Calculated properties

Crystal, Symmetry, System, Theory, E_vac − EF [eV]
Mo2Si3C5, Imm2, "(010) surface, 15.3 Å film", MS1, 4.9